Computed values

We ran r2SCAN on RuSe2 (Pa-3) (at 300 K) and found that its ω at 50% κph accumulation (100 nm grains) is 119 1/cm and its ω at 90% κph accumulation (100 nm grains) is 196 1/cm.